| crystal | case | theory | Q_Bader(Cd), q = -1 [e] |
|---|---|---|---|
| AlSb (aluminum antimonide) | Cd-on-Al substitution | r2SCAN+rVV10 | 0.29 |